Simulation summary

Task: estimate the TASK result for V_As near the HfO2/GaAs(001) interface (Ga-terminated GaAs) (d = 4.7 Å from interface 1 on the GaAs side, upper GaAs (001) face with cation termination contacting HfO2, 4×Ga coordination) (remark: one site in one model; the defect moves or rebonds away from this site; not converged with the cell's size; the same calculation in HSE06 missed its lab check).
Answer: (-1/-3) charge transition level above the VBM of GaAs 0.91 eV